low-density non-crystalline InGaZnO4 (mass density 4.75 g/cm³), O atom (bonded to 2 In and 1 Zn at 1.94 to 2.09 Å), melt-quench model no. 5, without defects / r2SCAN meta-GGA (remark: such values missed their lab check; a learned potential made the glass) / ¹⁷O C_Q 4.09 MHz / quadrupolar asymmetry parameter η_Q 0.78